{"formula": "ordered Hf0.5Zr0.5O2", "sg": "Pc, No. 7", "case": "(Sr_Hf + Ti_Hf) complex, polar orthorhombic phase, Hf and Zr in alternate (001) planes, charge -1, spin 1/2, about C1 symmetry, nucleus: Zr with 7 O at 2.02 to 2.30 Å, 3.97 Å from the atom with the most spin", "xc": "HSE", "remark": "this charge is never the stable one", "f-orbital spin population in the atom's PAW sphere [electrons]": 0.001}